| Formula | Symmetry | Method | L* value | Color coordinate a* | b* value | CIE 1976 a,b chroma |
|---|---|---|---|---|---|---|
| Ge3NdV | P6_3/mmc | DFT (r2SCAN) | 80 | 0.00 | 1 | 1 |